Simulation summary

compound & symmetry & theory & result \\
\hline
YHfF7 & P21, No. 4 & r²SCAN0 & calculated E_g (direct) 10.49 eV; mass per unit volume 4.86 g cm⁻³; formation energy with respect to competing phases 16 meV per atom \\
Sc4O4SeS2 & Pc, No. 7 & DFT-HSE06 & calculated E_g (direct) 2.54 eV \\